DFT (r2SCAN) predicts that antimony on the arsenic sublattice at the As-core 90° Shockley partial dislocation in GaAs (space group F-43m) (Burgers vector 1/6⟨112⟩, line along ⟨110⟩, glide plane (111), core structure: glide set, with the double-period reconstruction, one defect per 16.0 Å of line) has a distance from Sb to its nearest atom (in the bulk, charge 0) of 2.59 Å, a Löwdin charge of Sb (in the bulk, charge 0) of 0.22 e and a relaxation volume (in the bulk, charge 0) of 11.3 Å³.
DFT (PBEsol) gives substitutional Sb on the Al site at the 1/2⟨110⟩ 60° dislocation in Al (space group Fm-3m) (b = 1/2⟨110⟩, line direction ⟨110⟩, slip plane (111), defect spacing of 8.5 Å along the line) a distance from Sb to its nearest atom (in the bulk) of 2.90 Å and a Löwdin charge of Sb (in the bulk) of 0.33 e.